Calculated properties

[PBEsol] La2CuGeAl6 (space group P4mm, #99): lowest zone-centre optic mode frequency (negative when imaginary) = 70.61 cm⁻¹, ρ_ph(300 K) in the ab plane = 33.02 uOhm cm, ρ_c (phonon-limited, 300 K) = 23.11 uOhm cm, λ_ep = 0.312, electron mean free path (EMFP) at 300 K = 7.678 nm
[HISS] Sc2YGaN4 (space group C2/m, #12): lowest zone-centre optic mode frequency (negative when imaginary) = -102.3 cm⁻¹
[PBEsol] BaSrSn2Se6 (space group Amm2, #38): lowest zone-centre optic mode frequency (negative when imaginary) = 26.81 cm⁻¹
[PBEsol] Ge4S2SeTe (space group Cm): lowest zone-centre optic mode frequency (negative when imaginary) = 42.18 cm⁻¹
[r2SCAN] Mg2ThS4 (space group Cmmm, #65): lowest zone-centre optic mode frequency (negative when imaginary) = 51.62 cm⁻¹, mean clamped-ion dielectric constant = 5.278, static refractive index n(0) averaged over directions = 2.297
[r2SCAN] Cu3Au-type MnPt3, biaxial ε_∥ = +2%, (111) plane: lowest zone-centre optic mode frequency (negative when imaginary) = 107.5 cm⁻¹
[SevenNet-l3i5 (machine-learned potential)] Zr2N2O (space group I4/mmm, #139): lowest zone-centre optic mode frequency (negative when imaginary) = 158.7 cm⁻¹
[SevenNet-0 (machine-learned potential)] Ta5VCN5 (space group P3m1, #156): lowest zone-centre optic mode frequency (negative when imaginary) = 40.99 cm⁻¹